DFT results

a single Cu adatom on the Mo_0.75Bi_0.25 top layer of Mo(110) was studied in transition-state theory on r2SCAN+rVV10 (remark: not checked against measurements; the added element's arrangement is assumed; the prefactor is assumed, and may be tenfold off), where its rate per path of exchange with a surface atom (25 °C) equals 5.9e-08 s⁻¹, its rate per path of exchange with a surface atom (100 °C) equals 0.00067 s⁻¹, its rate per path of exchange with a surface atom (250 °C) equals 28 s⁻¹ and its rate per path of exchange with a surface atom (400 °C) equals 10000 s⁻¹.
an isolated Cu adatom on 2 ML of pseudomorphic Pd on W(110) was studied in transition-state theory on PBEsol with r2SCAN+rVV10's prefactor (remark: not checked against measurements; probably depends on the cell's size; the added element's arrangement is assumed; the prefactor is assumed, and may be tenfold off), where its rate per path of exchange with a surface atom (25 °C) equals 0.067 s⁻¹, its rate per path of exchange with a surface atom (100 °C) equals 38 s⁻¹, its rate per path of exchange with a surface atom (250 °C) equals 54000 s⁻¹ and its rate per path of exchange with a surface atom (400 °C) equals 3e+06 s⁻¹.
a lone Mo atom adsorbed on Cu(100) with both in-plane lattice constants expanded by 3% was studied in transition-state theory on RPBE with r2SCAN+rVV10's prefactor (remark: not checked against measurements; the prefactor is assumed, and may be tenfold off), where its rate per path of exchange with a surface atom (25 °C) equals 250000 s⁻¹, its rate per path of exchange with a surface atom (100 °C) equals 6.6e+06 s⁻¹, its rate per path of exchange with a surface atom (250 °C) equals 2.7e+08 s⁻¹ and its rate per path of exchange with a surface atom (400 °C) equals 2.1e+09 s⁻¹.
a single Cu adatom on the Ta_0.75Au_0.25 top layer of Ta(110) was studied in transition-state theory on r2SCAN+rVV10 (remark: not checked against measurements; the added element's arrangement is assumed; the prefactor is assumed, and may be tenfold off), where its rate per path of exchange with a surface atom (25 °C) equals 0.00025 s⁻¹, its rate per path of exchange with a surface atom (100 °C) equals 0.40 s⁻¹, its rate per path of exchange with a surface atom (250 °C) equals 1900 s⁻¹ and its rate per path of exchange with a surface atom (400 °C) equals 200000 s⁻¹.
an individual W atom on the (100) surface of Ir was studied in transition-state theory on PBEsol with r2SCAN+rVV10's prefactor (remark: the same calculation in r2SCAN+rVV10 missed its lab check on barriers; the prefactor is assumed, and may be tenfold off), where its rate per path of exchange with a surface atom (25 °C) equals 5.9e-07 s⁻¹, its rate per path of exchange with a surface atom (100 °C) equals 0.0032 s⁻¹, its rate per path of exchange with a surface atom (250 °C) equals 59 s⁻¹ and its rate per path of exchange with a surface atom (400 °C) equals 14000 s⁻¹.
Within transition-state theory on PBEsol, a single Mo adatom on the Ru_0.75Ge_0.25 top layer of Ru(0001) (remark: not checked against measurements; the added element's arrangement is assumed; the prefactor is assumed, and may be tenfold off) is found to have a rate per path of exchange with a surface atom (25 °C) of 6.1e-06 s⁻¹, a rate per path of exchange with a surface atom (100 °C) of 0.022 s⁻¹, a rate per path of exchange with a surface atom (250 °C) of 250 s⁻¹ and a rate per path of exchange with a surface atom (400 °C) of 43000 s⁻¹.
Within transition-state theory on PBEsol with r2SCAN+rVV10's prefactor, a single Cu adatom on Al(111) (remark: the same calculation in r2SCAN+rVV10 missed its lab check on barriers; the prefactor is assumed, and may be tenfold off) is found to have a rate per path of exchange with a surface atom (25 °C) of 40000 s⁻¹, a rate per path of exchange with a surface atom (100 °C) of 1.5e+06 s⁻¹, a rate per path of exchange with a surface atom (250 °C) of 9e+07 s⁻¹ and a rate per path of exchange with a surface atom (400 °C) of 8.8e+08 s⁻¹.
a single Ru adatom on the Co_0.75Ag_0.25 top layer of Co(0001) was studied in transition-state theory on r2SCAN+rVV10 with RPBE's prefactor (remark: not checked against measurements; the added element's arrangement is assumed; the prefactor is assumed, and may be tenfold off), where its rate per path of exchange with a surface atom (25 °C) equals 1.5e-11 s⁻¹, its rate per path of exchange with a surface atom (100 °C) equals 7.3e-07 s⁻¹, its rate per path of exchange with a surface atom (250 °C) equals 0.16 s⁻¹ and its rate per path of exchange with a surface atom (400 °C) equals 150 s⁻¹.